Simulation summary

Cu₃In₂ [P3̄m1], V_In×, 45-atom host supercell, Cu-rich regime by DFT-PBEsol (remark: doubtful) => formation energy 1.24 eV
CdZn₃S₄ [R3m], V_Zn× (site 1 of 3), 32 atoms per supercell, pure elements as reference by vdW-DF3-opt2 (remark: doubtful: it includes the strain energy of another functional's geometry) => formation energy 3.81 eV
CdSiAsP [I212121], neutral P vacancy, 32-atom cell, from the pure elements by hybrid DFT (HSE06) (remark: doubtful: it includes the strain energy of another functional's geometry) => formation energy 3.10 eV
Zr₂S₃ [C2/m], V_Zr× (site 1 of 3), 30-atom host supercell, S-rich regime by DFT-PBEsol => formation energy -0.83 eV
Hf₂CSb [P6₃/mmc], V_Hf×, 32 atoms per supercell, pure elements as reference by rev-vdW-DF2 (remark: doubtful: it includes the strain energy of another functional's geometry) => formation energy 3.82 eV
KNiAu3C6N6 [P312], neutral N-on-C antisite, 34-atom cell, from the pure elements by DFT-PBEsol => formation energy 0.16 eV
La₂NiCdSb₄ [P4̄m2], Ni_Sb× (site 2 of 3), 32 atoms per supercell, pure elements as reference by MACE-MPA-0 (machine-learned potential) => formation energy 1.38 eV
La₄SbTe₇ [P4̄m2], V_Te× (site 3 of 5), 24 atoms per supercell, pure elements as reference by DFT-PBEsol (remark: doubtful) => formation energy 0.48 eV